a free-standing (001) slab of monoclinic (P21/c) ZrO2 with 6 cation layers (p(2×1), clean surfaces, 2 In on Zr sites plus 1 O vacancy per 54 Å², dopants one cation layer below the surface) was studied in r²SCAN on r²SCAN+rVV10 geometries (remark: the same calculation in r2SCAN+rVV10 missed its lab check; the doped film is only metastable with the dopants in the middle), where its In segregation energy from the middle of the slab, negative values favourable equals -0.325 eV per In.